LDA gives 3R-niobium disulfide (remark: doubtful: it includes the strain energy of another functional's geometry) a formation energy of -1.24 eV/atom. As measured, NbS2 (phase not stated) has a formation enthalpy of -356 kJ/mol (298.15 K).
revPBE gives ordered Sn$_{0.0625}$Ge$_{0.0625}$Si$_{0.875}$ (Amm2, orthorhombic) (remark: doubtful: it includes the strain energy of another functional's geometry) a formation energy of 0.06 eV/atom.
TPSS gives Al$_{8}$InScY$_{2}$N$_{12}$ (Cm, monoclinic) (remark: doubtful: it includes the strain energy of another functional's geometry) a formation energy of -1.37 eV/atom.
LDA gives Zn$_{2}$Cd$_{2}$Te$_{3}$Se (R3m, rhombohedral) a formation energy of -0.36 eV/atom.
PBE+D3(BJ) gives a 2D sheet of WNbS$_{3}$Se (Cm, monoclinic) (1 layer thick) a formation energy of -0.85 eV/atom.
MACE-MPA-0 (machine-learned potential) gives Ta$_{3}$SiGe$_{5}$ (C2, monoclinic) a formation energy of -0.26 eV/atom.
PET-MAD-S 1.6 (machine-learned potential) predicts that Li$_{4}$NF (I4$_{1}$/a, tetragonal) has a formation energy of -1.35 eV/atom.
GGA-PBE predicts that Rh$_{3}$LiNa$_{2}$O$_{6}$ (C2/m, monoclinic) has a formation energy of -1.14 eV/atom.
GGA-PBEsol predicts that AlZnMn$_{2}$ (P4/mmm, tetragonal) (remark: doubtful: it includes the strain energy of another functional's geometry) has a formation energy of -0.06 eV/atom.
MS2 gives ordered Ge$_{0.5}$Si$_{0.5}$O$_{2}$ (P2$_{1}$, monoclinic) (remark: doubtful: it includes the strain energy of another functional's geometry) a formation energy of -2.11 eV/atom.
GGA-PBEsol predicts that SnPbSSe (R3m, rhombohedral) has a formation energy of -0.49 eV/atom.
LDA predicts that TaTiSi$_{4}$ (P2$_{1}$/m, monoclinic) (remark: doubtful: it includes the strain energy of another functional's geometry) has a formation energy of -0.50 eV/atom.
GGA-PBEsol gives Al$_{2}$CoRu (P4/mmm, tetragonal) a formation energy of -0.60 eV/atom.
GGA-PBE predicts that a 2D sheet of SnZrTe$_{10}$ has a formation energy of -0.21 eV/atom.
GGA-PBE gives a 2D sheet of ReNa$_{2}$I$_{6}$ (remark: doubtful: it includes the strain energy of another functional's geometry) a formation energy of -0.64 eV/atom.
SevenNet-0+D3(BJ) (machine-learned potential) predicts that a 2D sheet of α-gallium germanium telluride (1 layer thick) has a formation energy of -0.18 eV/atom.
r²SCAN gives ordered K$_{2.5}$Na$_{0.5}$Sb (P3m1, trigonal) a formation energy of -0.53 eV/atom.
r²SCAN gives K$_{3}$CsP$_{2}$O$_{6}$F$_{2}$ (Pmn2$_{1}$, orthorhombic) a formation energy of -2.62 eV/atom.
PBEsol+D3(BJ) predicts that Cd$_{2}$Au$_{3}$ (C2/m, monoclinic) (remark: doubtful: it includes the strain energy of another functional's geometry) has a formation energy of -0.18 eV/atom.
GGA-PBE predicts that PdPt3SiGe3 (I4mm) has a formation energy of -0.43 eV/atom.
r²SCAN gives tin dioxide (P6$_{2}$22, hexagonal) (remark: doubtful: it includes the strain energy of another functional's geometry) a formation energy of -1.42 eV/atom. As measured, SnO2 (rutile, P42/mnm) has a formation enthalpy of -138.8 kcal/mol.
GGA-PBE gives InBP$_{2}$ (R3m, rhombohedral) a formation energy of 0.15 eV/atom.
PET-OMAD-S+D3(BJ) (machine-learned potential) gives Sn$_{4}$S$_{6}$TeSe (Pm, monoclinic) a formation energy of -0.48 eV/atom.
GGA-PBE gives B2 potassium chloride a formation energy of -1.92 eV/atom. Experiment gives KCl (sylvite, Fm-3m) a formation enthalpy of -435.9 kJ/mol (298 K).